According to GGA-PBEsol, ordered HgS0.75Te0.25 (space group #6) has an atomic volume of 27.5 Å³ per atom.
According to DFT-LDA, Zr4Ni7Ge6 (space group #229) has a DOS near EF (about ±0.4 eV) of 0.775 states/eV per atom.
At the MACE-MPA-0 (machine-learned potential) level, an In substitutional on Al (In_Al) (site 1 of 3) in Pt2NiAl3 (space group #160) (1 out of 12) shows a substitution energy of 1.16 eV.
At the r2SCAN meta-GGA level, Cr2Ir2C (space group C2/m) shows a calculated bandgap of 0.00 eV.
According to HSE12+SOC, ordered GeS0.4Se0.4Te0.2 (space group #160) has a calculated Eg (direct) of 1.008 eV and a hole conductivity effective mass (directional harmonic mean) of 0.352 mₑ.
At the vdW-DF3-opt2 level, HfZr3Ir4Sb4 (space group P-42m) shows an atomic volume of 21.6 Å³ per atom.
According to PET-MAD-S 1.6 (machine-learned potential), a (11-20)-oriented surface of YZr3C2S2 (space group #156) (6.9 Å thin film) has a specific surface energy of 2.11 J/m2.
At the GGA-PBEsol level, Rh4CoAl5 (space group #123) shows a vt (polycrystal) of 3.814 km s⁻¹ and a Debye temperature from elastic constants of 540.4 K.